{"formula": "tetragonal YRh₂B₂C", "sg": "I4/mmm", "xc": "r²SCAN", "superconducting T_c for a Coulomb pseudopotential of 0.10 [K]": 0.83, "superconducting T_c for a Coulomb pseudopotential of 0.16 [K]": 0.12}
{"formula": "tetragonal Ca₁₂Al₁₄O₃₃", "sg": "I4̄", "xc": "r²SCAN", "Raman shift of the strongest line [cm^-1]": 247, "area percentage of the strongest Raman peak": 15, "differential Raman cross section per unit volume of the strongest line [×10⁻⁹ per cm per sr]": 15, "Raman scattering efficiency integrated over the whole spectrum [×10⁻⁹ per cm per sr]": 97, "average electronic dielectric constant": 2.68}
{"formula": "CoSbS3", "sg": "Pnma", "case": "at 300 K", "xc": "r²SCAN", "frequency below which phonons contribute 50% of κ_L [cm^-1]": 78, "frequency below which phonons contribute 90% of κ_L [cm^-1]": 189}
{"formula": "monoclinic Cs₂Ba₃Cu₂Sb₂S₁₀", "sg": "C2/m", "xc": "r2SCAN+rVV10", "one-dimensional r.m.s. amplitude of vibration of cesium atoms at 298 K [Å]": 0.131, "one-dimensional r.m.s. amplitude of vibration of barium atoms at 298 K [Å]": 0.126, "one-dimensional r.m.s. amplitude of vibration of copper atoms at 298 K [Å]": 0.140, "one-dimensional r.m.s. amplitude of vibration of antimony atoms at 298 K [Å]": 0.109, "one-dimensional r.m.s. amplitude of vibration of sulfur atoms at 298 K [Å]": 0.128}
{"formula": "triclinic Ni₂P₂Se₃S₃", "sg": "P1", "case": "T = 600 K", "xc": "r2SCAN+rVV10", "lattice thermal conductivity along the a axis within a single 100 nm grain [W/m·K]": 3.2, "κ_L along b in a single 100 nm grain [W/m·K]": 3.1, "lattice thermal conductivity along the c axis within a single 100 nm grain [W/m·K]": 0.73}
{"formula": "hexagonal Pt₂Sn₃", "sg": "P6₃/mmc", "case": "T = 300 K", "xc": "r²SCAN", "third- to second-order force ratio F_3/F_2 in percent at classical thermal displacements": 22, "100 × τ_4ph⁻¹/τ_total⁻¹ for heat-carrying modes": 14, "off-diagonal contribution to lattice thermal conductivity in percent": 6}
{"formula": "triclinic MnFeTi₂O₆", "sg": "P1", "xc": "PBEsol+U", "remark": "without LO-TO splitting", "highest Γ-point phonon frequency [cm^-1]": 675}
{"formula": "SrNi3(CO3)4", "sg": "R32", "case": "at 600 K", "xc": "r2SCAN+U", "median mean free path Λ of thermal energy carriers [nm]": 2.3, "median group velocity of heat-carrying phonons [km s⁻¹]": 2.6, "median lifetime of heat-carrying phonons [ps]": 0.88}
{"formula": "Cs2Pt", "sg": "P63/mmc", "case": "holes", "xc": "r2SCAN with spin–orbit coupling", "remark": "The undoped crystal's own electrons and holes change the coefficient by 10 μV/K or more up to 10¹⁸ per cm³ at 900 K, and the second set's often at heavier doping and lower temperature too. Those values hang on the gap, and on giving electrons and holes the same relaxation time. HSE06 gives these bands a gap of 2.17 eV; The holes are so heavy that they may hop rather than move in bands, which the calculation assumes", "Seebeck coefficient at 600 K and a carrier concentration of 1e+18 cm⁻³ [μV K⁻¹]": 873, "Seebeck coefficient at 600 K and a carrier concentration of 1e+19 cm⁻³ [μV K⁻¹]": 675, "Seebeck coefficient at 600 K and a carrier concentration of 1e+20 cm⁻³ [μV K⁻¹]": 477, "Seebeck coefficient at 600 K and a carrier concentration of 1e+21 cm⁻³ [μV K⁻¹]": 280}
{"formula": "tetragonal NaAlH₄", "sg": "I4₁/a", "xc": "r²SCAN", "one-dimensional r.m.s. amplitude of vibration of sodium atoms at 298 K [Å]": 0.155, "one-dimensional r.m.s. amplitude of vibration of aluminum atoms at 298 K [Å]": 0.126, "one-dimensional r.m.s. amplitude of vibration of hydrogen atoms at 298 K [Å]": 0.186}
{"formula": "CuCrHfS4", "sg": "Cm", "xc": "r²SCAN", "one-dimensional r.m.s. amplitude of vibration of copper atoms at 298 K [Å]": 0.121, "one-dimensional r.m.s. amplitude of vibration of chromium atoms at 298 K [Å]": 0.079, "one-dimensional r.m.s. amplitude of vibration of hafnium atoms at 298 K [Å]": 0.090, "one-dimensional r.m.s. amplitude of vibration of sulfur atoms at 298 K [Å]": 0.085}
{"formula": "tetragonal ordered PtSe₀.₅S₀.₅", "sg": "P4̄m2", "xc": "r2SCAN with spin–orbit coupling", "remark": "The undoped crystal's own electrons and holes change the coefficient by 10 μV/K or more up to 10¹⁹ per cm³ at 600 K and up to 10²⁰ at 900 K, and the second set's often at heavier doping and lower temperature too. Those values hang on the gap, and on giving electrons and holes the same relaxation time. r2SCAN usually makes a gap too narrow. HSE06 gives these bands a gap of 1.38 eV", "relaxation-time-normalized electrical conductivity of the undoped crystal at 300 K [×10¹⁸ per Ω m s]": 0.00029, "relaxation-time-normalized electrical conductivity of the undoped crystal at 600 K [×10¹⁸ per Ω m s]": 0.077, "relaxation-time-normalized electrical conductivity of the undoped crystal at 900 K [×10¹⁸ per Ω m s]": 0.72}